DFT results

formula  case  theory  remark  E_m(W_i) along [-101], interstitial or interstitialcy [eV]  E_m(W_i) along [1-21], interstitial or interstitialcy [eV]
diffusion of W along the Cu(111)–β-Si3N4(0001) coincidence boundary  9:1 surface unit cells, twist angle 0°, in-plane strain in Si3N4 of -0.3% and -0.3%  DFT (PBEsol)  the same calculation in r2SCAN missed its lab check; an idealized interface; may depend on the cell's width  1.90  1.90